First-principles data

crystal  symmetry  case  functional  remark  result
amorphous SiO2 surface model (OH coverage = 4.1 nm⁻²)  -  band of the C-C stretch of CH bonded to two C and Hf (the higher in wavenumber of 2 such; 2 modes per cell) at the reacting site after the step O-H* + O-Hf(C5H5)(NMe2)2* → (O)2Hf(C5H5)(NMe2)* + HNMe2 (earlier: HfCp(NMe2)3 binds at O-H and loses NMe2 as HNMe2), A_cell = 1.5 nm²  rev-vdW-DF2  such values missed their lab check in r2SCAN+rVV10; one small patch, and a learned potential made the glass; the product may have lower forms  harmonic wavenumber (intensity-weighted mean) 1359 cm-1
YNiSn  Pnma  r2SCAN-relaxed structure, b < a < c  r²SCAN  -  ballistic conductance per area (across the (111) plane) 0.475 ×10¹⁵ S/m²
a regular O atom near the interface of amorphous Al2O3 on bixbyite In2O3(001)  -  3.1 Å into the amorphous Al2O3 from interface 2, total charge +1, reaction: O-H → H on another O, sought towards the channel's middle  HSE06 + transition-state theory with a kT/h prefactor  one path at one site in one model; may include a change elsewhere in the stack; not checked against measurements  log10 of the zero-point-corrected forward rate per second (at 125 °C) 6.7; log10 of the zero-point-corrected forward rate per second (at 400 °C) 9.5
W_6 cluster supported on a MoS2 monolayer  -  unreacted with the surface  GGA-PBEsol  the same calculation in r2SCAN+rVV10 missed its lab check; rests on an intact structure that is metastable against reacting with the surface  energy of the heaped or upright form less the flat-lying form -3.60 eV
tungsten silicide  I4/mmm  free-standing 1.95 nm thick (001) film, 15-atomic-layer slab, both surfaces Si-terminated, unrelaxed spacing of 1.29 Å to the subsurface W layer, T = 300 K, transport along [010]  r²SCAN  not checked against measurements  ballistic conductance per width (Fermi level shifted by -0.2 eV) 9.25 G₀/nm; ballistic conductance per width (Fermi level shifted by -0.1 eV) 6.54 G₀/nm; ballistic conductance per width (Fermi level shifted by +0.1 eV) 6.17 G₀/nm; ballistic conductance per width (Fermi level shifted by +0.2 eV) 7.27 G₀/nm
gaseous ZnMe2  -  name: dimethylzinc  PBE0-D3(BJ)//ωB97X-D3(BJ)  -  vertical ionization energy 9.26 eV
amorphous HfO2 on amorphous InGa3Zn2O8  -  In atom (bonded to 5 O at 2.04 to 2.27 Å; 2.3 Å from the defect's centre; 3.4 Å into the amorphous InGa3Zn2O8 from the interface) at an O vacancy (charge +2; 4.1 Å into the amorphous InGa3Zn2O8 from the interface) in a stack  r²SCAN ΔSCF on HSE06 geometries  atoms' shifts narrowly missed their lab check; one small model of the interface; includes a wider rearrangement of the stack; atoms move off their sites  core-level In 3d binding-energy shift (relative to the same atom without the defect) 1.01 eV
the gas-phase dissociative electron attachment e⁻ + FeCpH(CO)2 → FeCp(CO)2 + H⁻  -  -  ωB97M-V//ωB97X-D3(BJ)  not checked against measurements  thermochemical threshold energy at 0 K 1.84 eV
the aqueous cleavage of the Ga-O bond of GaF2(H2O)-OGa(OH)2(H2O) (a cluster model of Ga2O3) by HF  -  3 further explicit waters, etchant at 1 mol/L, a path on which the metal first binds the new group  ωB97M-V/SMD//B3LYP-D4  this method missed its lab check; the change with temperature is unreliable; the metal has fewer neighbors than in many solids, so may react far more easily than its film; the metal may hold too few waters; ωB97M-V's barriers on metals are below measured ones; forms with a further bridge, which can be much lower, were left out  Gibbs energy barrier at 80 °C (largest rise from the reactants or any minimum reached first) 21.1 kJ/mol; log10 of the Eyring rate per bond in s⁻¹ (80 °C, 1 mol/L of etchant) 9.7
amorphous Al2O3  -  one Ar atom, at one cell's bottleneck, in a ring of 6 Al and 6 O atoms, centred 1.42 Å from the nearest atom of the undisturbed glass, closest contact Ar to Al 2.45 Å  r²SCAN+rVV10  a learned potential made the glass; bonds of the glass change  length of the hop over the barrier 2.7 Å; largest net move of an atom of the glass in the hop over the barrier 1.4 Å; barrier of that single hop from its shallower side (at coarser settings) 1.17 eV; barrier of that single hop from its deeper side (at coarser settings) 1.34 eV
amorphous indium-zinc oxide (1:3 In:Zn)  -  O atom (bonded to 1 In and 3 Zn; 3.56 Å from the defect) at interstitial H (charge +1; as a hydroxyl; nearest metals Zn at 2.3 Å, Zn at 2.4 Å, Zn at 2.4 Å, Zn at 2.6 Å and Zn at 2.6 Å)  LAK on r²SCAN geometries  such values missed their lab check; a learned potential made the glass  quadrupole coupling C_Q of ¹⁷O -2.14 MHz
CH3 on the Ru(0001) surface covered by one monolayer of H occupying fcc threefold hollows  -  intact molecule, surface coverage 0.99 nm^-2  rev-vdW-DF2  not checked against measurements; at best metastable, as a reacted form is lower in r2SCAN+rVV10  adsorption energy (negative if bound) -1.22 eV
gas-phase dissociative ionization e⁻ + GeMe(OMe)2 → GeMe(OMe)⁺ + OCH3 + 2 e⁻  -  -  r²SCAN-D4//ωB97X-D3(BJ)  not checked against measurements  thermochemical threshold energy at 0 K 10.21 eV
gas-phase electron-impact dissociative ionization e + WO2F → WO2⁺ + F + 2e  -  -  CCSD(T)//ωB97X-D3(BJ)  not checked against measurements; some of this molecule's thresholds have a large triples correction  thermochemical threshold energy at 0 K 14.83 eV
gaseous isopropoxodimethylaluminium dimer ([AlMe2(OiPr)]2)  -  C atom (bonded to H, O and 2 C; one of 2 alike), isolated gas-phase molecule  r²SCAN+rVV10  -  bond length C-H 1.10 Å; bond length C-O 1.44 Å; bond length C-C 1.52 Å
aqueous oxidation of the Ge-Si bond of GeH2(SiH3)-SiH3 (a cluster model of SiGe) by peracetic acid with HF  -  3 extra explicit H2O, preassociated etchant at 1 mol/L, concerted oxidation  ωB97M-V/SMD//B3LYP-D4  this method missed its lab check; the change with temperature is unreliable; ωB97M-V's barriers for Ge and SiGe are far above those from measured etch rates  Gibbs energy barrier at 80 °C (largest rise from the reactants or any minimum reached first) 120.5 kJ/mol; log10 of the Eyring rate per bond in s⁻¹ (80 °C, 1 mol/L of preassociated etchant) -5.0
EtOH adsorbed on amorphous Si3N4 with 4.3 NH2 and 4.3 NH per nm²  -  coverage 0.86 per nm², intact  RPA@PBEsol//r²SCAN+rVV10  not checked against measurements; one small patch, and a learned potential made the glass; the surface is metastable, as it has a lower form  adsorption energy (negative if bound) -0.64 eV
ruthenium monoaluminide  Pm-3m  Ta-for-Ru substitution  r²SCAN  not checked against measurements  formation energy relative to that of Ta's most stable site (extreme Ru-rich limit, where a native defect costs no energy) 3.00 eV; formation energy relative to that of Ta's most stable site (extreme Al-rich limit, where a native defect costs no energy) 1.10 eV; formation energy relative to that of Ta's most stable site (chemical potentials midway between their two extremes) 2.05 eV
Lu3Cu4Si4  Immm  r²SCAN geometry, a < b < c setting  r²SCAN + Boltzmann transport with a constant relaxation time  this method missed its lab check on Hall coefficients for a constant mean free path; a component's sign depends on the scattering that is assumed; so anisotropic that a polycrystal's value can lie far from the mean  ordinary weak-field Hall coefficient at 295 K (negative if electron-like) (field along a) 5.00 ×10⁻¹⁰ m³/C; ordinary weak-field Hall coefficient at 295 K (negative if electron-like) (field along b) -1.29 ×10⁻¹⁰ m³/C; ordinary weak-field Hall coefficient at 295 K (negative if electron-like) (field along c) 9.80 ×10⁻¹⁰ m³/C; ordinary weak-field Hall coefficient at 295 K (negative if electron-like) (averaged over directions) 4.50 ×10⁻¹⁰ m³/C
indium gallium zinc oxide  P2/m  antisite Zn on the Ga sublattice, Ga and Zn ordered in rows, charge 0, spin 1/2, about Cs symmetry, nucleus: O with 3 Zn at 1.98 to 1.99 Å and 1 Ga at 2.00 Å, 2.62 Å from the atom with the most spin  DD-PBE0 on HSE06 geometries  -  isotropic ¹⁷O hyperfine coupling a -10.8 MHz; axial ¹⁷O hyperfine coupling b (A∥ = a + 2b) -14.5 MHz; quadrupole coupling eQVzz/h of ¹⁷O -2.03 MHz; net spin on the atom (in its Voronoi cell) 0.082 electrons
regular network Zn-O bond near the interface of a-InGaZnO4 with an a-HfO2 overlayer  -  0.4 Å into the amorphous HfO2 from interface 1, total charge 0, reaction: Zn-O + H2 → Zn-H + H-O  HISS  one path at one site in one model; the reactants have a lower arrangement; not checked against measurements  forward barrier 0.90 eV
pristine (-111) facet of m-HfO2  -  surface Hf atom (bonded to 6 O, and to Cl of the adsorbate; 0.9 Å below the adsorbate-free surface's top heavy atom) beside the adsorbed product of the step MoO2Cl2 → MoO2Cl* + Cl*, adsorbed at a surface density of 0.76 × 10¹⁴ per cm²  r²SCAN ΔSCF on r²SCAN+rVV10 geometries  its lab check passed, but had no case like this; its calibration, in a metal, may not carry over; the product may have lower forms; less sure for a transition metal in a compound  core-level Hf 4f7/2 binding energy (from the vacuum level of the adsorbate-free surface, calibrated to one measured line) 22.04 eV
gas-phase oxidative-addition pathway from PtCl2(CO) + SiH2Cl2 to PtH(SiHCl2)Cl2(CO)  -  -  collision theory for hard spheres 5 Å across  not checked against measurements; no saddle was found, and the real rate may be far lower; may be far slower at low pressure  log10 of an upper bound on the rate constant in cm³ molecule⁻¹ s⁻¹ (100 °C, high-pressure limit) -9.6; log10 of an upper bound on the rate constant in cm³ molecule⁻¹ s⁻¹ (200 °C, high-pressure limit) -9.5; log10 of an upper bound on the rate constant in cm³ molecule⁻¹ s⁻¹ (300 °C, high-pressure limit) -9.5; log10 of an upper bound on the rate constant in cm³ molecule⁻¹ s⁻¹ (400 °C, high-pressure limit) -9.5
a-In–Ga–Zn–O with cation ratio In:Ga:Zn = 1:3:2  -  H atom (neighbours Ga at 1.71 Å (which has 3 O), In at 1.99 Å (5 O); nearest O at 2.65 and 2.70 Å) at an O vacancy holding one H (charge 0; as H on metal; the missing O was bonded to 1 In and 2 Ga; nearest metals Ga at 1.6 Å, Ga at 1.9 Å, In at 2.5 Å, Zn at 3.3 Å and In at 3.5 Å)  LAK on r²SCAN geometries  not checked against measurements; a learned potential made the glass; it may ionize in a larger cell; this form is never the stable one in HSE06  isotropic ¹H hyperfine coupling 154 MHz; principal ¹H hyperfine value (smallest in size) 146 MHz; principal ¹H hyperfine value (middle in size) 148 MHz; principal ¹H hyperfine value (largest in size) 170 MHz